1. BaMn₂HfO₆ (R3): r2SCAN meta-GGA computed band gap 0.9 eV
2. KNaZn₂F₆ (Fm3̄m), [001] axis strained uniaxially by -3%: SevenNet-l3i5 (machine-learned potential) volume 14 Å³ per atom